Computed values

Task: estimate the HSE06//r2SCAN+rVV10 result for the removal of one surface atom as GeBr2(g) on initially bare Ge(100), with buckled dimers (p(2×2)), after adsorbing 1.6 HBr per nm² (1.28 nm² cell) (remark: not checked against measurements; an upper bound).
Answer: E_rem, lowest value among the sites found, any ligands sourced from the surface 3.57 eV

Q: What does PBEsol + Boltzmann transport give for 4H-Ag (space group P63/mmc)?
A: The phonon-limited electron mean free path at 295 K along the a axis, calculated as ρλ divided by the phonon-limited resistivity is 46.0 nm, the electron mean free path λ along c at 295 K, from the ρλ product and the phonon-limited resistivity is 50.3 nm, the λe along a (current-weighted, T = 295 K) is 48.1 nm and the current-weighted electron mean free path along the c axis at 295 K is 51.3 nm.

Task: estimate the TASK on r2SCAN geometries result for GaN (P63mc) with Be on 2.78% of the Ga sites (1.2×10²¹ cm⁻³) (periodic array of neutral dopants, at the undoped r2SCAN lattice, no spin-orbit coupling) (remark: not checked against measurements).
Answer: ratio of free-hole concentration to dopant concentration 1

Q: What does LAK on r2SCAN geometries give for an O atom (bonded to 1 In and 2 Ga; 3.77 Å from the defect) at interstitial H (charge +1; as a hydroxyl; nearest metals Zn at 2.4 Å, In at 2.5 Å, Zn at 2.6 Å, Ga at 3.3 Å and Ga at 3.7 Å) in a-InGaZnO4 (low density, 4.75 g/cc) (remark: such values missed their lab check; a learned potential made the glass)?
A: The ¹⁷O C_Q is 5.53 MHz.

Q: What does DFT (r2SCAN) give for Pca21-phase Hf0.5Zr0.5O2 doped with 6.25% La and 6.25% Ga (cation-site basis) and containing 3.12% compensating O vacancies (O-site basis) (relaxed lattice parameters and positions (zero stress), one Hf14Zr14La2Ga2O62 SQS, no configurational averaging) (remark: not checked against measurements)?
A: The lattice parameter a is 5.279 Å, the unit-cell edge b is 5.055 Å and the lattice parameter c is 5.127 Å.

Q: What does BEEF-vdW on rev-vdW-DF2 geometries give for an ordered monolayer of the thiol C12H26S (R-SH → RS* + ½ H2, R = dodecyl) on bare Cu(100) surface (Γ = 3.94 molecules nm⁻², 1/cell) (remark: not checked against measurements; without the metal adatoms that real thiolates bind)?
A: The monolayer formation energy per molecule from the uncoated substrate and the vapor (negative values favorable) is -1.80 eV.

Task: estimate the hybrid DFT (HSE06) result for a Ga substitutional (Ga_C) in cubic diamond (carbon) (minimum-energy configuration at every charge state).
Answer: P_min (q = +1, EF at VBM), lowest principal value of the elastic dipole tensor Pij (P > 0 for expansion) 28.0 eV, intermediate principal value of the elastic dipole tensor (positive = expansive) for charge state +1, Fermi level at the VBM 28.0 eV and maximum eigenvalue of the elastic dipole tensor Pij for q = +1 and EF = E_VBM (positive = expansive) 38.2 eV

Task: estimate the optB88-vdW//rev-vdW-DF2 result for SiF2(CH3)2 adsorbed on W(110) (remark: the same calculation in rev-vdW-DF2 missed its lab check).
Answer: chemisorption or physisorption energy (negative if bound) -0.53 eV and formation energy ΔEf with respect to gaseous CH4, SiH4, HF and H2 -2.97 eV

Task: estimate the CCSD(T)//ωB97X-D3(BJ) result for the gas-phase reaction Si(CH3)3(OCH3) + Si(OH)(OSiH3)3 → Si(OH)(CH3)3 + Si(OCH3)(OSiH3)3 (second reactant: a molecular model of a lone silanol; surface modeled: silica) (remark: not checked against measurements).
Answer: enthalpy change of the reaction at 298 K -0.8 kJ mol⁻¹

Q: What does RPBE on rescaled r2SCAN geometries give for a freestanding NW (wire axis ∥ [010], D = 1 nm) of orthorhombic nickel monosilicide (space group Pnma) (longitudinal transport at 300 K, one 22-atom Ni11Si11 unit per period) (remark: not checked against measurements)?
A: The Sharvin conductance at a Fermi-level offset of -0.2 eV is 6.27 G₀, the Sharvin conductance at a Fermi-level offset of -0.1 eV is 7.42 G₀, the Sharvin conductance at a Fermi-level offset of +0.1 eV is 5.87 G₀ and the Sharvin conductance at a Fermi-level offset of +0.2 eV is 7.36 G₀.

Task: estimate the scalar-relativistic ωB97M-V result for the S–Pd pair (neutral atoms, isolated) (lowest state found, referenced to the free atoms) (remark: not checked against measurements).
Answer: interaction energy ΔE_int at 0.25 Å 7915.3 eV, interaction energy ΔE_int at 0.3 Å 5249.7 eV, interaction energy ΔE_int at 0.35 Å 3648.4 eV, interaction energy ΔE_int at 0.4 Å 2549.5 eV, interaction energy ΔE_int at 0.45 Å 1823.7 eV and interaction energy ΔE_int at 0.5 Å 1339.9 eV

Q: What does r2SCAN-D4//ωB97X-D3(BJ) give for dissociative ionization of gas-phase InCl2(OH2) by electron impact to give InCl(OH2)⁺ + Cl + 2e⁻ (remark: not checked against measurements)?
A: The thermochemical reaction threshold ΔE(0 K) is 10.77 eV.